Simulation summary

| compound | symmetry | method | result |
|---|---|---|---|
| BaMg$_{5}$Ga$_{2}$ | Immm | r²SCAN | V/N 25.0 Å³ per atom |
| C$_{12}$H$_{10}$CdCl$_{2}$N$_{2}$O$_{6}$ | P2$_{1}$/c | r2SCAN+SOC | spin splitting of the valence band 0.00 meV; linear-in-k valence-band spin-splitting parameter 0.00 eV Å; conduction-band spin splitting 0.00 meV; spin-splitting coefficient α for conduction electrons 0.00 eV Å |
| CaMg$_{2}$WO$_{6}$ | R3 | r²SCAN | bulk modulus K 134 GPa |
| Cd$_{4}$Be$_{3}$Si$_{3}$O$_{12}$Te | P$\bar{4}$3n | r²SCAN | effective mass of electrons 0.39 mₑ |